Calculated properties

HSE06 run on Co6Al5Ga3 (space group Pm) (remark: doubtful: it includes the strain energy of another functional's geometry) finished: Co3Ga4–Co3Al4 mixing energy (R-3m endmembers as reference) = -13.05 meV atom⁻¹